Calculated properties

When an H atom (of a hydroxyl; nearest O at 0.972 and 2.16 Å; its O has Ga at 1.90 Å (which has 4 O), In at 2.27 Å (6 O), In at 2.35 Å (6 O)) at interstitial H (charge +1; as a hydroxyl; nearest metals Ga at 2.3 Å, In at 2.6 Å, Ga at 2.7 Å, In at 2.9 Å and In at 2.9 Å) in amorphous indium gallium oxide with an atomic In:Ga ratio of 1:5 is calculated with HSE06 on r²SCAN geometries (remark: such values missed their lab check, which had only other elements; a learned potential made the glass), the quadrupole coupling C_Q of ²H is 0.277 MHz and the field-gradient asymmetry η is 0.08.
When an H atom (neighbours Ga at 1.55 Å (which has 4 O), Ga at 2.05 Å (4 O); nearest O at 2.40 and 2.47 Å) at interstitial H (charge -1; as H on metal; nearest metals Ga at 1.6 Å, Ga at 2.1 Å, Ga at 2.5 Å, Ga at 3.0 Å and Ga at 3.7 Å) in amorphous gallium zinc oxide with an atomic Ga:Zn ratio of 5:1 is calculated with LAK on r²SCAN geometries (remark: such values missed their lab check, which had only other elements; a learned potential made the glass; usually not the lowest form at this charge; includes a lasting rearrangement of the glass), the quadrupole coupling C_Q of ²H is 0.077 MHz and the field-gradient asymmetry η is 0.27.
We ran LAK on r²SCAN geometries on an H atom (of a hydroxyl; nearest O at 0.983 and 1.90 Å; its O has Ga at 1.98 Å (which has 5 O), Zn at 2.08 Å (5 O), Zn at 2.25 Å (5 O)) at interstitial H (charge +1; as a hydroxyl; nearest metals Zn at 2.5 Å, Ga at 2.5 Å, Zn at 2.5 Å, Zn at 2.6 Å and Ga at 2.8 Å) in amorphous Ga-Zn oxide (Ga:Zn = 1:1) (remark: such values missed their lab check, which had only other elements; a learned potential made the glass; includes a lasting rearrangement of the glass) and found that its quadrupole coupling C_Q of ²H is 0.240 MHz and its field-gradient asymmetry η is 0.03.
We ran HSE06 on r²SCAN geometries on an H atom (of a hydroxyl; nearest O at 1.002 and 1.64 Å; its O has Ga at 1.95 Å (which has 4 O), Zn at 1.98 Å (4 O)) at interstitial H (charge +1; as a hydroxyl; nearest metals Ga at 2.3 Å, Zn at 2.3 Å, Zn at 2.7 Å, Ga at 2.8 Å and In at 3.0 Å) in InGaZnO4 (amorphous, low density, 5.53 g/cm³) (remark: such values missed their lab check, which had only other elements; a learned potential made the glass) and found that its quadrupole coupling C_Q of ²H is 0.189 MHz and its field-gradient asymmetry η is 0.17.
When an H atom (neighbours Ga at 1.66 Å (which has 4 O), Zn at 1.78 Å (4 O); nearest O at 2.37 and 2.40 Å) at interstitial H (charge -1; as H on metal; nearest metals Ga at 1.7 Å, Zn at 1.8 Å, Zn at 2.3 Å, Ga at 2.4 Å and Ga at 3.5 Å) in amorphous oxide with a metal composition of In:Ga:Zn = 1:1:2 is calculated with LAK on r²SCAN geometries (remark: such values missed their lab check, which had only other elements; a learned potential made the glass; usually not the lowest form at this charge), the quadrupole coupling C_Q of ²H is 0.048 MHz and the field-gradient asymmetry η is 0.23.
We ran LAK on r²SCAN geometries on an H atom (of a hydroxyl; nearest O at 0.978 and 1.86 Å; its O has Ga at 1.92 Å (which has 3 O), Ga at 1.96 Å (5 O)) at interstitial H (charge -1; as a hydroxyl; nearest metals Ga at 2.5 Å, Ga at 2.5 Å, Ga at 2.8 Å, Ga at 2.9 Å and Ga at 3.1 Å) in am-Ga2O3 (remark: such values missed their lab check, which had only other elements; a learned potential made the glass; metals trap two of the electrons) and found that its quadrupole coupling C_Q of ²H is 0.250 MHz and its field-gradient asymmetry η is 0.05.
When an H atom (of a hydroxyl; nearest O at 0.985 and 1.76 Å; its O has Ga at 1.87 Å (which has 4 O), Zn at 2.10 Å (5 O)) at interstitial H (charge +1; as a hydroxyl; nearest metals Ga at 2.4 Å, Ga at 2.8 Å, Ga at 2.8 Å, Zn at 2.8 Å and Ga at 2.9 Å) in amorphous In-Ga-Zn oxide (In:Ga:Zn = 1:2:1) is calculated with HSE06 on r²SCAN geometries (remark: such values missed their lab check, which had only other elements; a learned potential made the glass; includes a lasting rearrangement of the glass), the quadrupole coupling C_Q of ²H is 0.232 MHz and the field-gradient asymmetry η is 0.05.
When an H atom (neighbours In at 1.94 Å (which has 5 O), In at 2.01 Å (5 O); nearest O at 2.73 and 2.77 Å) at an O vacancy holding one H (charge +1; as H on metal; the missing O was bonded to 4 In; nearest metals In at 2.1 Å, In at 2.3 Å, In at 2.5 Å, In at 2.6 Å and Ga at 3.3 Å) in amorphous oxide with a metal composition of In:Ga:Zn = 4:1:1 is calculated with HSE06 on r²SCAN geometries (remark: such values missed their lab check, which had only other elements; a learned potential made the glass), the quadrupole coupling C_Q of ²H is -0.028 MHz and the field-gradient asymmetry η is 0.69.
We ran HSE06 on r²SCAN geometries on an H atom (of a hydroxyl; nearest O at 0.987 and 1.73 Å; its O has Zn at 2.01 Å (which has 4 O), Zn at 2.04 Å (4 O), Zn at 2.24 Å (5 O)) at interstitial H (charge -1; as a hydroxyl; nearest metals Zn at 2.3 Å, Zn at 2.3 Å, Ga at 2.4 Å, Zn at 2.4 Å and Zn at 2.6 Å) in amorphous gallium zinc oxide with an atomic Ga:Zn ratio of 1:5 (remark: such values missed their lab check, which had only other elements; a learned potential made the glass; it may ionize in a larger cell; metals trap two of the electrons, and in HSE06 such forms are almost never as stable as charge +1) and found that its quadrupole coupling C_Q of ²H is 0.224 MHz and its field-gradient asymmetry η is 0.09.
We ran HSE06 on r²SCAN geometries on an H atom (of a hydroxyl; nearest O at 0.975 and 2.13 Å; its O has Zn at 1.99 Å (which has 4 O), Zn at 2.14 Å (5 O), In at 2.39 Å (6 O)) at interstitial H (charge -1; as a hydroxyl; nearest metals Zn at 2.4 Å, In at 2.5 Å, Zn at 2.6 Å, In at 2.7 Å and Zn at 2.7 Å) in amorphous In-Zn oxide (In:Zn = 1:2) (remark: such values missed their lab check, which had only other elements; a learned potential made the glass; it may ionize in a larger cell; metals trap two of the electrons, and in HSE06 such forms are almost never as stable as charge +1) and found that its quadrupole coupling C_Q of ²H is 0.271 MHz and its field-gradient asymmetry η is 0.04.
We ran HSE06 on r²SCAN geometries on an H atom (neighbours In at 1.95 Å (which has 5 O), In at 1.97 Å (5 O); nearest O at 2.59 and 2.67 Å) at an O vacancy holding one H (charge +1; as H on metal; the missing O was bonded to 4 In; nearest metals In at 2.2 Å, In at 2.2 Å, In at 2.5 Å, In at 2.6 Å and Ga at 3.6 Å) in amorphous indium gallium oxide with an atomic In:Ga ratio of 2:1 (remark: such values missed their lab check, which had only other elements; a learned potential made the glass) and found that its quadrupole coupling C_Q of ²H is -0.032 MHz and its field-gradient asymmetry η is 0.85.
We ran HSE06 on r²SCAN geometries on an H atom (of a hydroxyl; nearest O at 0.980 and 1.86 Å; its O has In at 2.22 Å (which has 5 O), In at 2.30 Å (6 O), In at 2.38 Å (6 O)) at interstitial H (charge +1; as a hydroxyl; nearest metals In at 2.4 Å, In at 2.6 Å, In at 2.7 Å, In at 2.9 Å and In at 3.0 Å) in am-In2O3 (remark: such values missed their lab check, which had only other elements; a learned potential made the glass) and found that its quadrupole coupling C_Q of ²H is 0.253 MHz and its field-gradient asymmetry η is 0.01.